Calculated properties

Ge substituting for Al (site 4 of 4) in Al4TeSe2S [P3m1] (under +0.75% of biaxial strain in the (0001) plane (on the ordered crystal's own axes), 1 in 16) was studied in PBE+D3(BJ) (remark: doubtful: the moment doesn't fit the electron count, so bands are partly filled on this k-mesh), where its total spin magnetic moment of the cell equals 0.779 Bohr magnetons and its largest local spin magnetic moment μ_spin equals 0.118 Bohr magnetons. Within SCAN, Mo(W) in Ta3WN4 [P-6m2] (substitution level 1/4) is found to have a near-Fermi-level density of states (DOS, window half-width ≈ 0.4 eV) of 0.232 states/eV per atom. A 2D sheet of Al2TeSe [R3m] (4-layer-thick film) was studied in LDA+SOC (remark: doubtful), where its EA equals 4.5 eV. Within GGA-PBEsol, a (11-20)-oriented surface of HfZrN2 [P-6m2] (d_slab = 9.4 Å) is found to have an avg. NN distance rNN of 2.170 angstrom, a height difference between the highest and lowest nuclei in the film of 7.858 angstrom and a minimum interatomic distance of 2.065 angstrom. Within GGA-PBEsol, a (001)-oriented surface of FeB-type HfSi (d_slab = 10.4 Å) is found to have a work function of 4.1 eV. Within PBE+D4, a (11-20)-oriented surface of Ga2NP [R3m] (d_slab = 5.3 Å) is found to have a calculated minimum vertical band gap of 0.776 eV. BeSiCTe [R3m] was studied in PBE+D3(BJ), where its formation energy equals 0.6 eV atom⁻¹. V(Sn)^{0} (next to 4 Ge) in SnGeSi [P3m1] (supercell size: 24 atoms) was studied in SCAN, where its near-Fermi-level density of states (DOS, window half-width ≈ 0.4 eV) equals 0.280 states/eV per atom.